DFT results

[HSE06] B1 MgO, F_O-V_O, ground-state configuration along the migration path (remark: the pair may not be bound; not checked against measurements): lowest of the three principal elastic dipole components, charge +3, Fermi level pinned to the VBM (positive = lattice dilation) = 8.7 eV, P2 (principal elastic dipole components ordered P1 ≤ P2 ≤ P3, positive = expansive), q = +3, EF = E_VBM = 11.6 eV, largest eigenvalue of the defect force-dipole tensor at charge +3, with the Fermi level at the valence band edge (positive when the defect expands the lattice) = 11.6 eV
[r²SCAN] 4H-SiC, F_C-Si_C, ground-state structure at each charge state q (remark: not checked against measurements): lowest of the three principal elastic dipole components, charge +3, Fermi level pinned to the VBM (positive = lattice dilation) = 23.8 eV, P2 (principal elastic dipole components ordered P1 ≤ P2 ≤ P3, positive = expansive), q = +3, EF = E_VBM = 27.2 eV, largest eigenvalue of the defect force-dipole tensor at charge +3, with the Fermi level at the valence band edge (positive when the defect expands the lattice) = 38.6 eV
[r²SCAN] monoclinic HfO2 (space group P21/c), Y_Hf-Cu_i, ground-state structure at each charge state q (remark: not checked against measurements): lowest of the three principal elastic dipole components, charge +2, Fermi level pinned to the VBM (positive = lattice dilation) = 12.3 eV, P2 (principal elastic dipole components ordered P1 ≤ P2 ≤ P3, positive = expansive), q = +2, EF = E_VBM = 17.1 eV, largest eigenvalue of the defect force-dipole tensor at charge +2, with the Fermi level at the valence band edge (positive when the defect expands the lattice) = 23.8 eV
[DD-r²SCAN] sapphire (Al2O3), Ca_Al-Zr_Al, ground-state structure at each charge state q (remark: not checked against measurements): lowest eigenvalue of the elastic dipole tensor in charge state 0 (positive for lattice expansion) = 29.4 eV, P2 (q = 0), elastic dipole tensor eigenvalue with P1 ≤ P2 ≤ P3 (positive for expansion) = 44.3 eV, elastic dipole tensor, max. principal value (q = 0, > 0 for expansion) = 44.3 eV
[r²SCAN] wurtzite GaN, Cd_Ga-Be_i, ground-state structure at each charge state q (remark: not checked against measurements): lowest of the three principal elastic dipole components, charge +1, Fermi level pinned to the VBM (positive = lattice dilation) = 15.9 eV, P2 (principal elastic dipole components ordered P1 ≤ P2 ≤ P3, positive = expansive), q = +1, EF = E_VBM = 18.9 eV, largest eigenvalue of the defect force-dipole tensor at charge +1, with the Fermi level at the valence band edge (positive when the defect expands the lattice) = 19.4 eV
[r²SCAN] zinc-blende GaAs, Zn_Ga-V_As, ground-state structure at each charge state q: lowest eigenvalue of the elastic dipole tensor in charge state 0 (positive for lattice expansion) = -10.8 eV, P2 (q = 0), elastic dipole tensor eigenvalue with P1 ≤ P2 ≤ P3 (positive for expansion) = -2.3 eV, elastic dipole tensor, max. principal value (q = 0, > 0 for expansion) = -0.9 eV
[HSE06] w-AlN, B_Al-Ca_Al, ground-state structure at each charge state q (remark: not checked against measurements): lowest of the three principal elastic dipole components, charge +1, Fermi level pinned to the VBM (positive = lattice dilation) = 3.2 eV, P2 (principal elastic dipole components ordered P1 ≤ P2 ≤ P3, positive = expansive), q = +1, EF = E_VBM = 11.8 eV, largest eigenvalue of the defect force-dipole tensor at charge +1, with the Fermi level at the valence band edge (positive when the defect expands the lattice) = 17.7 eV
[r²SCAN] monoclinic ZrO2 (space group P21/c), vanadium (V, which isn't a vacancy) on Zr's site, in its lowest form at each charge (remark: the supercell may bias an open shell's anisotropy; not checked against measurements): lowest of the three principal elastic dipole components, charge -1, Fermi level pinned to the VBM (positive = lattice dilation) = -7.7 eV, P2 (principal elastic dipole components ordered P1 ≤ P2 ≤ P3, positive = expansive), q = -1, EF = E_VBM = -5.6 eV, largest eigenvalue of the defect force-dipole tensor at charge -1, with the Fermi level at the valence band edge (positive when the defect expands the lattice) = -1.0 eV
[HSE06] bixbyite In2O3 (space group Ia-3), Sn on In's site next to interstitial O, in its lowest form at each charge (remark: not checked against measurements): lowest of the three principal elastic dipole components, charge -1, Fermi level pinned to the VBM (positive = lattice dilation) = 1.5 eV, P2 (principal elastic dipole components ordered P1 ≤ P2 ≤ P3, positive = expansive), q = -1, EF = E_VBM = 7.8 eV, largest eigenvalue of the defect force-dipole tensor at charge -1, with the Fermi level at the valence band edge (positive when the defect expands the lattice) = 9.2 eV
[DD-r²SCAN] sinoite (Si2N2O), C_N-V_N, ground-state structure at each charge state q (remark: the supercell may bias an open shell's anisotropy; not checked against measurements): lowest of the three principal elastic dipole components, charge -1, Fermi level pinned to the VBM (positive = lattice dilation) = -10.9 eV, P2 (principal elastic dipole components ordered P1 ≤ P2 ≤ P3, positive = expansive), q = -1, EF = E_VBM = 4.4 eV, largest eigenvalue of the defect force-dipole tensor at charge -1, with the Fermi level at the valence band edge (positive when the defect expands the lattice) = 17.1 eV
[PBEsol] cuprite (Cu2O), Ni_i defect, ground-state configuration along the migration path (remark: a rival form or path lies close; the supercell may bias an open shell's anisotropy; not checked against measurements): lowest of the three principal elastic dipole components, charge +1, Fermi level pinned to the VBM (positive = lattice dilation) = 6.1 eV, P2 (principal elastic dipole components ordered P1 ≤ P2 ≤ P3, positive = expansive), q = +1, EF = E_VBM = 6.1 eV, largest eigenvalue of the defect force-dipole tensor at charge +1, with the Fermi level at the valence band edge (positive when the defect expands the lattice) = 7.0 eV
[DD-r²SCAN] wurtzite ZnO (space group P63mc), Li on Zn's site next to Li on Zn's site, in its lowest form at each charge (remark: the pair may not be bound; not checked against measurements): lowest of the three principal elastic dipole components, charge -2, Fermi level pinned to the VBM (positive = lattice dilation) = -6.3 eV, P2 (principal elastic dipole components ordered P1 ≤ P2 ≤ P3, positive = expansive), q = -2, EF = E_VBM = -6.1 eV, largest eigenvalue of the defect force-dipole tensor at charge -2, with the Fermi level at the valence band edge (positive when the defect expands the lattice) = -5.6 eV